compound	symmetry	case	functional	remark	calculated largest energy gap near the Fermi level [eV]
La2NiPtO6	C2/m	neutral H interstitial, 30-atom cell	GGA-PBEsol	not the ground state; doubtful	0.205